Calculated properties

DD-PBE0 on HSE06 geometries run on bixbyite In₂O₃ (Ia3̄), complex of O-site N and In-site Mo, charge +1, spin 1/2, on the In site with 6 O at a mean 2.19 Å, about C1 symmetry, nucleus: Mo with 1 N at 1.76 Å and 5 O at 1.99 to 2.21 Å, part of the defect and with the most spin (remark: not checked against measurements) finished: molybdenum-95 NQCC = -2.65 MHz